Simulation summary

[PET-OMAD-S (machine-learned potential)] WRu in P-6m2, neutral W-on-Ru antisite, 36-atom cell, Ru-rich: formation energy = 0.57 eV
[GGA-PBEsol] ordered W0.6Mo0.4 in Fmmm, (010) surface plane, 8.9 Å thick layer: mean nearest-neighbour distance = 2.664 Å, separation of the film's two opposite outermost atomic planes = 6.564 Å, shortest interatomic distance d_min = 2.653 Å
[GGA-PBEsol] C15 ZrV2 in Fd-3m, neutral Zr vacancy, 24-atom cell, V-rich: formation energy = 3.99 eV
[GGA-PBE] LaRhSi3 in I4mm, (100) surface, 8.5 Å film (remark: doubtful: the k-mesh, or the interpolation on it, may be too coarse): electronic DOS in a window of about ±0.2 eV centered on the Fermi energy = 0.453 states/eV per atom
[rev-vdW-DF2] SnHfO3 in R-3, sheet, 2 layers: energy of cleavage = 0.19 J/m2
[PBE+D3] RbKSe3 in P1, Sb_Se center (site 2 of 4), 1 out of 18 (remark: doubtful: it includes the strain energy of another functional's geometry): energy of substitution = 1.27 eV
[GGA-PBE] RuNiAl3 in I4mm, (100) surface plane, 10.7 Å thick layer: electron work function = 4.09 eV
[GGA-PBEsol] TiP2S6 in Fdd2, P_S^{0} center (site 2 of 3), supercell of 36 atoms: maximum displacement of a host atom from its unrelaxed position = 0.142 Å
[SevenNet-0 (machine-learned potential)] HfTa3Nb2N6 in Cm: V/N = 11.1 Å³ per atom
[HSE06@PBE] ordered Ge0.25Si0.75 in Cmcm, (110) surface plane, 12.7 Å layer with hydrogen surface passivation: theoretical minimum direct energy gap = 1.598 eV
[MACE-MPA-0 (machine-learned potential)] Ta12Ga3Ge in Fm-3: isotropic shear modulus μ (Hill approximation) = 71.57 GPa, Young's modulus (Voigt–Reuss–Hill average) = 179.5 GPa, maximum zone-centre phonon frequency ω_max of the modelled cell = 106.3 cm^-1, mixing enthalpy with respect to Pm-3n Ta3Ge and Pm-3n Ta3Ga = -1.744 meV/atom, Poisson's ratio (Hill) = 0.254, longitudinal sound velocity vl (polycrystalline) = 3.771 km s⁻¹
[r2SCAN+rVV10] SnBiSbTe4 in C2/m: formation energy per atom = -0.23 eV per atom